clean Sc-terminated ScSi(010) surface (CrB-type structure), as-cut d_12 = 0.58 Å, second layer (Si), 1x1 surface unit cell / r2SCAN (remark: not checked against measurements) / fraction of electrons reflected into a different band: 0.14
single In atom on freestanding 1T-PtSe2 monolayer with one Se vacancy in the top Se layer, relaxed adsorption geometry, approach from above / r2SCAN+rVV10 (remark: this method missed its lab check) / out-of-plane position relative to the sheet center plane: 2.20 angstrom
rhombohedral bismuth telluride, chlorine on the tellurium site (ClTe), Wyckoff 3a site, 6-fold coordinated by Bi, mean neighbour distance 3.27 Å / r2SCAN+rVV10 with HSE06 band edges (remark: this method missed its lab check) / max. stable charge state q: 1 e / lowest stable charge state q: 0.00 e
model native oxide of Mo: a-MoO3, 4.1 OH nm⁻², reaction O-H* + HfCl4 → O-HfCl3* + HCl, cell footprint 1.46 nm², gas pressure set to 10 Pa / transition-state theory on rev-vdW-DF2//r2SCAN+rVV10 (remark: this method missed its lab check on sticking probabilities; one patch of a glass that a learned potential made) / common logarithm of the net per-site reaction rate in s⁻¹ at 150 °C, competition from other reactions ignored: 4.0 / common logarithm of the net per-site reaction rate in s⁻¹ at 250 °C, competition from other reactions ignored: 3.7 / common logarithm of the net per-site reaction rate in s⁻¹ at 350 °C, competition from other reactions ignored: 3.2 / common logarithm of the net per-site reaction rate in s⁻¹ at 450 °C, competition from other reactions ignored: 2.8
clean (101) face of TiO2 in the anatase structure, surface Ti atom (bonded to 5 O, and to O of the adsorbate; 0.7 Å below the adsorbate-free surface's top heavy atom) beside intact adsorbed MeOH, surface coverage 0.86 nm⁻² / r2SCAN ΔSCF on r2SCAN+rVV10 geometries (remark: its calibration, in a metal, may not carry over; less sure for a transition metal in a compound) / Ti 2p3/2 XPS binding energy referred to the vacuum level of the surface before adsorption and calibrated to a single measured peak: 463.44 eV
aluminum (Al) in #225, pair of boron and oxygen interstitials, supercell: 108 sites, separation: 4.42 Å, shared host neighbors: none, Al neighbors: 6 for B, 4 for O / r2SCAN / excess relaxation volume of the pair over the two separated defects combined: 0.2 Å³ / maximum displacement d_max of the host atoms: 0.18 angstrom / QTAIM atomic charge q(B): -3.61 e / closest B-Al contact: 2.12 angstrom / QTAIM atomic charge q(O): -1.86 e / closest O-Al contact: 1.86 angstrom
dimerized Si(100)-(2×1) surface saturated with one H atom per dimer atom, reaction Si-H* + RuCpEt(CO)2 → Si-Ru(C5H5)(CO)2* + C2H6 (RuCpEt(CO)2 = dicarbonyl(cyclopentadienyl)(ethyl)ruthenium), cell footprint 1.18 nm², gas pressure set to 10 Pa / transition-state theory on r2SCAN+rVV10 (remark: this method missed its lab check on sticking probabilities; a lower path may exist; with estimated vibrations) / log10 of the prefactor of the reaction from the adsorbed state in s⁻¹ at 250 °C: 13.4 / log10(k/s⁻¹) from the adsorbed state at 250 °C: -5.8
fluorinated m-HfO2(-111) with 18.3 F/nm², ligand transfer F* + BBr3 → Br* + BFBr2, which hands Br to a top Hf atom (originally bonded to 5 F and 3 O), lateral cell area of 1.31 nm² / ωB97M-V//r2SCAN+rVV10 (remark: r2SCAN+rVV10 missed its lab check on barriers; a lower path may exist; a surface atom is also pulled from its site; the product has a lower form; the starting site has a lower form; the surface is metastable, as it has a lower form) / highest overall barrier between any state and a later state, with the desorption step counted: 0.92 eV
reactant complex of the gas-phase oxidative addition Ru(C2H5)Cp(CO) + Si2H6 → Ru(C2H5)(SiH3)2Cp(CO), 2S+1 = 1 / PBE0-D3(BJ)//ωB97X-D3(BJ) (remark: not checked against measurements) / enthalpy change from the free reactants at 298 K: -103.6 kJ/mol
BCl3 on fluorinated cubic bixbyite Y2O3(111) with F_br at 3.1 nm⁻², adsorbed as the whole molecule, 0.52 per square nanometre / HSE06-D3//r2SCAN+rVV10 (remark: not checked against measurements) / ΔE_ads (negative means binding): -3.24 eV
Ni-substituting Zr at the [001] symmetric tilt Σ5 (210) grain boundary in CsCl-type NiAl, 0.73 nm² per solute atom / PBEsol (remark: not checked against measurements; a lower, rearranged form isn't counted) / lowest segregation energy, referenced to a substitutional site in bulk NiAl (negative values favour segregation): -1.49 eV
elementary step COOH* → CO* + OH* on RhAl(110) with mixed Al/Rh termination / optB88-vdW//rev-vdW-DF2 (remark: the same calculation in rev-vdW-DF2 missed its lab check; the saddle is mainly another motion than the bond's breaking) / E_TS − E_IS, with the adsorbed reactant as initial state: 0.55 eV
aqueous cleavage of the Si-O bond of Si(OH)3-OAl(OH)3⁻ (a cluster model of a silicate of Al) by F⁻, explicit solvation by 3 further H2O, 1 mol dm⁻³ etchant, by an associative mechanism / LC-ωPBE-D3(BJ)/SMD//B3LYP-D4 (remark: this method missed its lab check; continuum solvation is poor at so high a charge; the metal has fewer neighbors than in many solids, so may react far more easily than its film; the metal may hold too few waters; forms with a further bridge, which can be much lower, were left out) / activation free energy at 25 °C (largest rise from the reactants or any earlier minimum): 108.9 kJ/mol / base-10 logarithm of the per-bond Eyring rate in s⁻¹ at 25 °C and an etchant concentration of 1 mol L⁻¹: -6.3
Cl diffusion in bulk Cu / RPBE (remark: the same calculation in r2SCAN missed its lab check) / activation enthalpy of diffusion, including any defect formation enthalpy: 1.25 eV
Y2Ru3Ge5 in #72, at the r2SCAN equilibrium geometry, lattice constants ordered c < a < b / PBEsol + Boltzmann transport with a constant mean free path (remark: the same calculation in r2SCAN missed its lab check; the mean Hall coefficient's sign depends on the scattering that is assumed; so anisotropic that a polycrystal's value can lie far from the mean) / 295 K ordinary Hall coeff. (low field, B along a, − for electrons, + for holes): -25.5 ×10⁻¹⁰ m³/C / normal Hall coefficient at 295 K (low field along b, negative for n-type conduction): 12.4 ×10⁻¹⁰ m³/C / ordinary part of the weak-field Hall coefficient at 295 K for H//c (R_H < 0 if electron-like): 7.71 ×10⁻¹⁰ m³/C / 295 K ordinary Hall coeff. (low field, avg. over directions, − for electrons, + for holes): -1.81 ×10⁻¹⁰ m³/C
SiMe3(NMe2) adsorbed on fluorinated β-Ga2O3(010), with 2.9 terminal F and 8.7 bridging F per nm², adsorbed as the whole molecule, 0.73 per square nanometre / ωB97M-V//r2SCAN+rVV10 (remark: not checked against measurements; the surface is metastable, as it has a lower form) / ΔE_ads (negative means binding): -1.85 eV
ordered Sc0.125Al0.875N in #8, chlorine interstitial (Cl(i)), alloy with an ordered atomic arrangement / DD-RSH-CAM (remark: a lower state may be missing; not converged with the cell's size; this method missed its lab check) / transition level ε(0/-1) measured from the VBM: 3.48 eV / transition level ε(0/-1) measured down from the CBM: 2.53 eV
ZrOCl⁺ + Cl + 2e⁻ channel in electron ionization of gaseous ZrOCl2 / r2SCAN-D4//ωB97X-D3(BJ) (remark: not checked against measurements) / 0 K thermochemical threshold energy: 12.23 eV
gas-phase reaction Ru(dmbd)(CO)2 + cyclo[NHSiH2NHSiH2] → RuH(cyclo[NSiH2NHSiH2])(dmbd)(CO)2, second reactant: a molecular model of a silazane ring of two Si; surface modeled: silicon nitride; dmbd: 2,3-dimethylbutadiene / ωB97X-D3(BJ) (remark: a structure keeps a stray imaginary mode) / bond distance d(H–N) (reactant 2, reacting bond): 1.00 angstrom / second-reactant Mayer bond order for the H–N bond that undergoes reaction: 0.96
the gas-phase dissociative ionization e⁻ + YCl2(SH) → YCl(SH)⁺ + Cl + 2 e⁻ / CCSD(T)//ωB97X-D3(BJ) (remark: not checked against measurements) / 0 K thermochemical threshold energy: 11.79 eV
the (102)[010] symmetric tilt grain boundary in rutile SnO2 / r2SCAN (remark: not checked against measurements) / separation work: 2.54 J m-2
polar Pca2₁ ZrO2 containing Sc on 6.25% of cation sites together with compensating O-site vacancies on 1.56% of O sites, film orientation (001), +3% biaxial strain, Zr30Sc2O63 simulation cell, one quasi-random structure / HSE06 on r2SCAN+rVV10 geometries (remark: not checked against measurements) / calculated E_g (counting any defect levels): 4.94 eV
gas-phase reaction Hf(CH3O)3Cp + SiF(OH)(OSiH3)2 → Hf(OSiF(OSiH3)2)(CH3O)2Cp + CH3OH, second reactant: a molecular model of a silanol beside a fluoride; surface modeled: silica / transition-state theory with Eckart tunneling on ωB97M-V//ωB97X-D3(BJ) (remark: not checked against measurements; overstated, as the saddle lies below the reactants) / log10 of the fraction of collisions leading to reaction at 100 °C (high-pressure limit): -2.6 / log10 of the fraction of collisions leading to reaction at 200 °C (high-pressure limit): -4.0 / log10 of the fraction of collisions leading to reaction at 300 °C (high-pressure limit): -4.9 / log10 of the fraction of collisions leading to reaction at 400 °C (high-pressure limit): -5.5
amorphous SiO2 with 4.1×10¹⁴ OH/cm², Mo(CO)6 adsorbed on a full inhibitor layer of benzotriazole (bound by benzotriazole + OH* → C6H4N3* + H2O; 2.1 per nm²), cell footprint 1.45 nm², gas pressure set to 10 Pa / transition-state theory on optB88-vdW//r2SCAN+rVV10 (remark: not checked against measurements; one patch of a glass that a learned potential made; the slab has a lower form; with estimated vibrations) / log10 θ_eq of the intact molecule at 250 °C, neglecting reactions: -4.4
capacitor at V = 0 (film: wurtzite AlN (0001), both electrodes: TiN (111) with Ti termination), 16 cation planes thick, rock-salt TiN strained to fit the film, abrupt single-domain model, at the interface that the polarization points toward / r2SCAN+rVV10 (remark: not checked against measurements; the film reconstructed here) / distance between the film's outermost cation plane and the first electrode plane: 2.26 angstrom / buckling of the interfacial electrode plane: 0.00 angstrom / Bader charge per unit area of the electrode half nearer the interface: 4.59 e/nm² / average Bader charge of the film's outermost N atoms: -2.41 e / greatest out-of-plane protrusion of the film's N atoms past its interfacial cation layer: -0.63 angstrom
Ru(0001) (clean surface), reaction Ti(NMe2)4 → Ti(NMe2)3* + NMe2* (Ti(NMe2)4 = tetrakis(dimethylamido)titanium) at a full inhibitor layer of bis(dimethylamino)dimethylsilane (bound by SiMe2(NMe2)2 → SiC6H17N2* + ½ H2; 1.9 per nm²), less one molecule per cell,, lateral cell area: 1.57 nm² / optB88-vdW//r2SCAN+rVV10 (remark: not checked against measurements; the inhibitors move aside, over an unknown barrier) / reaction energy before product desorption, relative to the separated reactants: -1.43 eV
an isolated pair of neutral Be and Kr atoms, lowest electronic state found, relative to the separate atoms / scalar-relativistic Hartree-Fock (remark: not checked against measurements) / E_int at R = 1.4 Å: 9.945 eV / E_int at R = 1.5 Å: 7.169 eV / E_int at R = 1.6 Å: 5.317 eV / E_int at R = 1.8 Å: 3.212 eV / E_int at R = 2 Å: 2.151 eV / E_int at R = 2.2 Å: 1.511 eV
gaseous B(SiMe3)Cl2 / PBE0-D3(BJ) / R(B-Si), central atom-ligand: 2.026 angstrom / R(B-Cl), central atom-ligand: 1.751 angstrom / IAO charge on the central B: -0.07 e / atoms-in-molecules (AIM) charge of the central B atom: 0.77 e
aqueous reaction H9FN6Si4 (SMILES F[Si]12N[SiH]3N[SiH](N[SiH](N3)N1)N2) + H2O → H11FN6OSi4 (SMILES N[SiH]1N[SiH]2N[SiH](N1)N[Si](O)(F)N2), pure water as a continuum only, non-dissociated solutes at 1 mol/L / DLPNO-CCSD(T)/CBS//B3LYP-D4 plus ωB97M-V/SMD solvation (remark: checked against only a few measurements) / free energy of reaction ΔG_r (T = 25 °C): -89.2 kJ/mol
[Au(HSO4)(OH)(H2O)2]+ (solvent: water), square planar, singlet, ligand bound by 1 sulfuryl O, protonated at sulfuryl O; ligand, in any protonation state: sulfate / ωB97M-V/SMD//B3LYP-D4 with no outer waters / Wiberg bond order from Au to the ligand's sulfuryl O: 0.46 / Wiberg bond order of the Au–hydroxide bond: 0.58 / WBI_min(Au–OH2): 0.29 / largest Au–O(water) Wiberg bond index: 0.34
SiBr3 adsorbed on Si-terminated NbSi2(10-12) / rev-vdW-DF2 (remark: some starts fell apart, so it may be short-lived) / q_Bader(ads): -0.52 e / Δφ on adsorption at 1.53 nm² per adsorbate: 0.22 eV / highest unscaled harmonic adsorbate frequency ω_max: 390 1/cm
gas-phase reaction [V(SMe)4]2 → 2 V(SMe)4 / ωB97M-V//PBE0-D3(BJ) (remark: not checked against measurements; a ground state's spin is unsure) / ΔH_diss(298 K): 112.8 kJ/mol / Gibbs free energy change of the reaction at 298 K and 1 bar: 43 kJ/mol / Gibbs free energy change of the reaction at 500 K and 1 bar: 2 kJ/mol / Gibbs free energy change of the reaction at 700 K and 1 bar: -37 kJ/mol